formula & space group & case & theory & shortest Ge-Ge distance (among the unstrained crystal's neighbours, at the highest stress) [Å] & longest Ge-Ge distance (among the unstrained crystal's neighbours, at the highest stress) [Å] & shortest Ge-Si distance (among the unstrained crystal's neighbours, at the highest stress) [Å] & longest Ge-Si distance (among the unstrained crystal's neighbours, at the highest stress) [Å] \\
\hline
Ge & Fd3̄m & ordered alloy with Si substituting for 1 of 16 Ge atoms, charge-neutral Ge₁₅Si cell with R3m symmetry, under [111] uniaxial tensile stress, remaining stresses zero & r2SCAN & 2.49 & 2.88 & 2.45 & 2.81 \\